DFT results

r2SCAN+rVV10 gives a Cl atom (bonded to 3 Co of the surface) of reacted SiHCl3 (split into Cl2Si (on Co), H (on Co) and Cl (on Co)) on bare Co(0001) (coverage 1.19 per nm²) (remark: other products may be lower) a shortest Cl(adsorbate)–Co(surface) bond length of 2.28 Å, a longest adsorbate–surface Cl–Co bond of 2.40 Å and a height above the topmost non-hydrogen atom of the adsorbate-free surface of 1.9 Å.